First-principles data

* hafnium zirconate in Pc, monoclinic, W_Hf-Al_Hf complex, polar orthorhombic phase, Hf and Zr in alternate (001) planes, charge -1, spin 1, about C1 symmetry, nucleus: Zr with 7 O at 2.02 to 2.34 Å, 3.41 Å from the atom with the most spin: DD-PBE0 on HSE06 geometries (remark: hardly checked against measurements for such a metal; the isotropic part is numerically unsure by about 3 MHz; the isotropic part lacks core polarization) ⁹¹Zr isotropic hyperfine coupling constant -5.50 MHz
* monoclinic zirconium(IV) oxide in P21/c, monoclinic, point defect Os_Zr, charge -3, spin 1/2, about C1 symmetry, nucleus: Zr with 7 O at 2.05 to 2.36 Å, 3.65 Å from the atom with the most spin: HSE (remark: hardly checked against measurements for such a metal; this charge is never the stable one; the isotropic part is numerically unsure by about 3 MHz; the isotropic part lacks core polarization) ⁹¹Zr isotropic hyperfine coupling constant -5.26 MHz